An inhibitor layer of butyl(dimethylamino)dimethylsilane (bound by SiMe2(nBu)(NMe2) + H* → SiC6H15* + C2H7N) on amorphous SiO2 with 4.1 OH per nm² (1.45 nm² cell) was studied in r²SCAN+rVV10 (remark: this method missed its lab check on layers' densities and losses; one patch of a glass that a learned potential made; the slab has a lower form), where its reaction energy per newly adsorbed molecule as the surface density rises from 0 to 0.7 molecules/nm² equals -1.31 eV, its reaction energy per newly adsorbed molecule as the surface density rises from 0.7 to 1.4 molecules/nm² equals -1.09 eV, its reaction energy per newly adsorbed molecule as the surface density rises from 1.4 to 2.1 molecules/nm² equals -1.27 eV and its reaction energy per newly adsorbed molecule as the surface density rises from 2.1 to 2.8 molecules/nm² equals -0.64 eV.

An ordered monolayer of the thiol C6HF5S (R-SH → RS* + H*, R = pentafluorophenyl, H* on a surface anion) on pristine Cu₂O(111) was studied in r²SCAN+rVV10 on rev-vdW-DF2 geometries (remark: not checked against measurements; a non-stoichiometric surface may be more stable; a small difference, which magnifies errors; at one density or more, the molecules pull a cation off the surface, and may etch it; at one density or more, includes a rearrangement of the surface), where its incremental reaction energy per added molecule (2.15 → 3.23 nm⁻², negative if exothermic) equals -2.2 eV.

Within rev-vdW-DF2, an ordered monolayer of the thiol C12H23F3S (R-SH → RS* + ½ H2, R = 12,12,12-trifluorododecyl) on bare Cu(100) (remark: not checked against measurements; without the metal adatoms that real thiolates bind; a small difference, which magnifies errors) is found to have an incremental reaction energy per added molecule (3.16 → 3.94 nm⁻², negative if exothermic) of -2.6 eV and an incremental reaction energy per added molecule (3.94 → 4.51 nm⁻², negative if exothermic) of -1.9 eV.

An ordered monolayer of the carboxylic acid C5H10O2 (R-COOH → RCOO* + H*, R = butyl, H* on a surface anion) on bare monoclinic WO₃(001) substrate was studied in optB88-vdW on rev-vdW-DF2 geometries (remark: not checked against measurements; a small difference, which magnifies errors; at one density or more, protons moved, so the layer isn't quite the equation's product), where its incremental reaction energy per added molecule (1.84 → 3.69 nm⁻², negative if exothermic) equals -1.7 eV.

Within optB88-vdW//r²SCAN+rVV10, an inhibitor layer of acetic acid (bound by AcOH + OH* → C2H3O2* + H2O) on amorphous HfO2 with 6.7 OH per nm² (1.19 nm² cell) (remark: r2SCAN+rVV10 missed its lab check on layers' densities and losses; one patch of a glass that a learned potential made) is found to have a reaction energy per newly adsorbed molecule as the surface density rises from 5 to 5.9 molecules/nm² of -0.02 eV and a reaction energy per newly adsorbed molecule as the surface density rises from 5.9 to 6.7 molecules/nm² of 0.06 eV.

Within rev-vdW-DF2//r²SCAN+rVV10, an inhibitor layer of ethanethiol (bound by EtSH → C2H5S* + ½ H2) on clean Mo(110) (simulation cell cross-section 1.54 nm²) (remark: r2SCAN+rVV10 missed its lab check on layers' densities and losses) is found to have a reaction energy per newly adsorbed molecule as the surface density rises from 0 to 0.7 molecules/nm² of -2.68 eV, a reaction energy per newly adsorbed molecule as the surface density rises from 0.7 to 1.3 molecules/nm² of -2.62 eV, a reaction energy per newly adsorbed molecule as the surface density rises from 1.3 to 2.6 molecules/nm² of -2.57 eV, a reaction energy per newly adsorbed molecule as the surface density rises from 2.6 to 3.3 molecules/nm² of -2.46 eV, a reaction energy per newly adsorbed molecule as the surface density rises from 3.3 to 4.6 molecules/nm² of -2.35 eV and a reaction energy per newly adsorbed molecule as the surface density rises from 4.6 to 5.2 molecules/nm² of -1.99 eV.

An inhibitor layer of butyl(dimethylamino)dimethylsilane (bound by SiMe2(nBu)(NMe2) → SiC8H20N* + ½ H2) on clean Ru(0001) (simulation cell cross-section 1.57 nm²) was studied in optB88-vdW//r²SCAN+rVV10 (remark: r2SCAN+rVV10 missed its lab check on layers' densities and losses), where its reaction energy per newly adsorbed molecule as the surface density rises from 0 to 0.6 molecules/nm² equals -1.58 eV, its reaction energy per newly adsorbed molecule as the surface density rises from 0.6 to 1.3 molecules/nm² equals -1.42 eV, its reaction energy per newly adsorbed molecule as the surface density rises from 1.3 to 1.9 molecules/nm² equals -0.85 eV and its reaction energy per newly adsorbed molecule as the surface density rises from 1.9 to 2.5 molecules/nm² equals 0.03 eV.

An inhibitor layer of N,N-dimethylaniline (bound by PhNMe2 → C8H10N* + ½ H2) on clean W(110) (simulation cell cross-section 1.48 nm²) was studied in rev-vdW-DF2//r²SCAN+rVV10 (remark: r2SCAN+rVV10 missed its lab check on layers' densities and losses), where its reaction energy per newly adsorbed molecule as the surface density rises from 0 to 0.7 molecules/nm² equals -3.00 eV, its reaction energy per newly adsorbed molecule as the surface density rises from 0.7 to 1.3 molecules/nm² equals -2.87 eV and its reaction energy per newly adsorbed molecule as the surface density rises from 1.3 to 2 molecules/nm² equals -2.25 eV.

An ordered monolayer of the phosphonic acid C11H25O3P (R-PO(OH)2 → RPO3H* + H*, R = undecyl, H* on a surface anion) on bare monoclinic ZrO₂(-111) substrate was studied in rev-vdW-DF2 (remark: not checked against measurements; a small difference, which magnifies errors; at one density or more, a proton has passed between the heads, so the equation gives their average form; at one density or more, protons moved, so the layer isn't quite the equation's product), where its incremental reaction energy per added molecule (2.25 → 4.51 nm⁻², negative if exothermic) equals -2.5 eV.

An inhibitor layer of 2,2,6,6-tetramethyl-3,5-heptanedione (enol) (bound by Hthd + OH* → C11H19O2* + H2O) on a-Al₂O₃ slab with 7.2 surface OH per nm² (simulation cell cross-section 1.11 nm²) was studied in optB88-vdW//r²SCAN+rVV10 (remark: r2SCAN+rVV10 missed its lab check on layers' densities and losses; one patch of a glass that a learned potential made; the slab has a lower form), where its reaction energy per newly adsorbed molecule as the surface density rises from 0 to 0.9 molecules/nm² equals -1.08 eV, its reaction energy per newly adsorbed molecule as the surface density rises from 0.9 to 1.8 molecules/nm² equals -1.15 eV and its reaction energy per newly adsorbed molecule as the surface density rises from 1.8 to 2.7 molecules/nm² equals 3.07 eV.

An ordered monolayer of the thiol C4H10S (R-SH → RS* + ½ H2, R = butyl) on pristine TiN(100) was studied in r²SCAN+rVV10 on rev-vdW-DF2 geometries (remark: not checked against measurements; a small difference, which magnifies errors), where its incremental reaction energy per added molecule (3.20 → 3.74 nm⁻², negative if exothermic) equals -1.3 eV and its incremental reaction energy per added molecule (3.74 → 4.48 nm⁻², negative if exothermic) equals -1.5 eV.

An inhibitor layer of butanal (bound by butanal → C4H7O* + ½ H2) on clean Pt(111) (simulation cell cross-section 1.67 nm²) was studied in RPBE//r²SCAN+rVV10 (remark: r2SCAN+rVV10 missed its lab check on layers' densities and losses), where its reaction energy per newly adsorbed molecule as the surface density rises from 4.2 to 4.8 molecules/nm² equals 0.95 eV, its reaction energy per newly adsorbed molecule as the surface density rises from 4.8 to 5.4 molecules/nm² equals 1.73 eV and its reaction energy per newly adsorbed molecule as the surface density rises from 5.4 to 6 molecules/nm² equals 2.77 eV.